In2Ga4SeS5, Cd_{Ga} (site 1 of 4) in a sheet, substituted fraction x = 1/12 | DFT-r2SCAN | cell spin magnetic moment 1 Bohr magnetons | largest on-site spin moment 0.084 Bohr magnetons
Co3NiSi8 (space group No. 221), neutral Ni_{Si}, supercell size: 24 atoms, reference: pure elements | WC (remark: doubtful: it includes the strain energy of another functional's geometry) | formation energy E_f 1.2 eV
In2GaAl2Sb5 (space group Imm2) | PET-MAD-S 1.6+D3(BJ) (machine-learned potential) | Hill shear modulus 24.12 GPa | Young's modulus (Voigt–Reuss–Hill average) 61.99 GPa | VRH Poisson's ratio 0.285 | estimated Vickers hardness (empirical correlation) 3.642 GPa | longitudinal sound velocity vl (polycrystalline) 3.942 km/s | transverse acoustic velocity vT in polycrystalline form 2.162 km/s
Bh-ordered CoPt | MACE-MPA-0 (machine-learned potential) | formation energy from the elements 0.0 eV atom⁻¹; vs observed: CoPt (P4/mmm): formation enthalpy = -26.8 kJ/mol (ordered)
FeSb2(001) surface (space group No. 58), 4.7 Å slab | DFT-PBEsol (remark: doubtful) | γ_surf 1.1 J m-2
Co (space group Fm-3m), neutral Co interstitial, 27-atom cell | DFT-PBEsol | largest atomic shift in the host crystal 0.941 Å
LiSbO3(11-20) surface (space group No. 148), 5.2 Å slab | DFT-HSE06 | calculated direct band gap 3.648 eV
ordered Sn0.25Si0.75O2 (space group No. 65), N_{O} (next to 3 Si), substituted fraction x = 1/32 | DFT-PBEsol | cell spin magnetic moment 1 Bohr magnetons | largest on-site spin moment 0.574 Bohr magnetons